Calculated properties

| formula | case | theory | remark | result |
|---|---|---|---|---|
| SiO2 on Si(001) | Si dangling bond (backed by three Si, a model of the Pb1 centre) with Al in place of the Si near the interface, 0.7 Å into the Si from interface 2 | r2SCAN | one site in one model; not checked against measurements | passivation reaction energy (negative if exothermic) exchanging atoms with fcc Al and Si (Fermi level at mid-gap of Si) -0.12 eV |
| pair of neutral Cu and Nb atoms in vacuum | lowest state found, referenced to the free atoms | scalar-relativistic r2SCAN | not checked against measurements | interaction energy ΔE_int at 2.2 Å -1.712 eV |
| amorphous InGaO_x (In/Ga = 1/5) | O atom (bonded to 2 Ga; to 3 Ga without the defect; 2.11 Å from the defect) at an O vacancy holding one H (charge +1; as H on metal; the missing O was bonded to 3 Ga; nearest metals Ga at 2.0 Å, Ga at 2.2 Å, Ga at 2.7 Å, Ga at 3.0 Å and Ga at 3.3 Å) | r2SCAN | such values missed their lab check; a learned potential made the glass; includes a lasting rearrangement of the glass; the sign means little, as η is near 1 | ¹⁷O quadrupole coupling constant (C_Q) 4.48 MHz; electric-field-gradient (EFG) asymmetry η 0.97 |
| missing O atom near the interface of an Al₂O₃ film on Si(001) | depth 3.8 Å in a-Al₂O₃ from interface 2, the lower face of Si(001), with 3 Al nearest neighbours | r2SCAN | one site in one model; shallow levels aren't counted; includes a wider rearrangement of the stack; a lower structure may be missing | stable defect charge at EF − EV = 0, with EV that of Si 2 e; equilibrium defect charge for the Fermi level at EC of Si 0.00 e |